Computed values

formula & symmetry & functional & direct contribution to the absorption coefficient at 589 nm [per μm] \\
\hline
Li3Sc3RhO8 & R-3m & r2SCAN shifted to the HSE06 gap & 7.6 \\
trigonal RuBaPoO$_6$ & #149 & r2SCAN shifted to the HSE06 gap & 56 \\